Computed values

r²SCAN run on Si₄TaW [No. 12] finished: unscreened Drude plasma energy = 4.40 eV, minimum unscreened ħω_p over polarizations = 3.30 eV, lowest plasmon excitation energy = 21.38 eV, solar absorptance at zero transmittance = 52 %, VLT (10 nm film) = 20 %, hyperbolic spectral bandwidth Δ(ħω) = 0.00 eV
r²SCAN run on Mg₂Pd₃Sc₃ [No. 193] finished: unscreened Drude plasma energy = 2.99 eV, minimum unscreened ħω_p over polarizations = 2.85 eV, lowest plasmon excitation energy = 10.00 eV, localized surface plasmon resonance quality factor −ε_1/ε_2 at 633 nm = 0.64, solar absorptance at zero transmittance = 36 %, VLT (10 nm film) = 35 %
r²SCAN run on GaGeNi [No. 166] finished: unscreened Drude plasma energy = 7.09 eV, minimum unscreened ħω_p over polarizations = 6.86 eV, lowest plasmon excitation energy = 16.86 eV, solar absorptance at zero transmittance = 34 %, VLT (10 nm film) = 24 %, hyperbolic spectral bandwidth Δ(ħω) = 0.00 eV
r²SCAN run on CGe₃Tm₅ [No. 193] finished: unscreened Drude plasma energy = 2.09 eV, minimum unscreened ħω_p over polarizations = 1.25 eV, lowest plasmon excitation energy = 15.84 eV, solar absorptance at zero transmittance = 53 %, VLT (10 nm film) = 30 %, hyperbolic spectral bandwidth Δ(ħω) = 0.00 eV
r²SCAN run on HfNb2B6 [P6/mmm] finished: unscreened Drude plasma energy = 7.13 eV, minimum unscreened ħω_p over polarizations = 7.03 eV, lowest plasmon excitation energy = 23.33 eV, localized surface plasmon resonance quality factor −ε_1/ε_2 at 633 nm = 0.76, solar absorptance at zero transmittance = 32 %, VLT (10 nm film) = 34 %
r²SCAN run on CuAgSn4 [C2/c] finished: unscreened Drude plasma energy = 5.26 eV, minimum unscreened ħω_p over polarizations = 3.98 eV, lowest plasmon excitation energy = 12.33 eV, localized surface plasmon resonance quality factor −ε_1/ε_2 at 633 nm = 0.94, solar absorptance at zero transmittance = 22 %, VLT (10 nm film) = 14 %
r²SCAN run on BaP₆Rh₁₂ [No. 166] finished: unscreened Drude plasma energy = 2.46 eV, lowest plasmon excitation energy = 22.51 eV, solar absorptance at zero transmittance = 49 %, VLT (10 nm film) = 26 %, hyperbolic spectral bandwidth Δ(ħω) = 0.00 eV, average interband contribution to Im(ε) in the 800–2500 nm range = 31
r²SCAN run on Al₃Au₄Sc₂ [No. 64] finished: unscreened Drude plasma energy = 3.13 eV, minimum unscreened ħω_p over polarizations = 2.39 eV, lowest plasmon excitation energy = 12.21 eV, localized surface plasmon resonance quality factor −ε_1/ε_2 at 633 nm = 0.25, solar absorptance at zero transmittance = 39 %, VLT (10 nm film) = 32 %
r²SCAN run on AuInRh₂ [No. 225] finished: unscreened Drude plasma energy = 5.13 eV, localized surface plasmon resonance quality factor −ε_1/ε_2 at 633 nm = 0.24, solar absorptance at zero transmittance = 39 %, VLT (10 nm film) = 26 %, average interband contribution to Im(ε) in the 800–2500 nm range = 31
r²SCAN run on Heusler AlRu₂Ti [No. 225] finished: unscreened Drude plasma energy = 4.85 eV, lowest plasmon excitation energy = 8.17 eV, solar absorptance at zero transmittance = 48 %, VLT (10 nm film) = 19 %, average interband contribution to Im(ε) in the 800–2500 nm range = 12
r²SCAN run on GaTa₂ [No. 140] finished: unscreened Drude plasma energy = 3.98 eV, minimum unscreened ħω_p over polarizations = 3.26 eV, lowest plasmon excitation energy = 19.50 eV, solar absorptance at zero transmittance = 46 %, VLT (10 nm film) = 20 %, hyperbolic spectral bandwidth Δ(ħω) = 0.00 eV
r²SCAN run on Cu₄Ge₃SnY₂ [No. 115] finished: unscreened Drude plasma energy = 4.53 eV, minimum unscreened ħω_p over polarizations = 3.32 eV, lowest plasmon excitation energy = 15.06 eV, solar absorptance at zero transmittance = 43 %, VLT (10 nm film) = 21 %, hyperbolic spectral bandwidth Δ(ħω) = 0.00 eV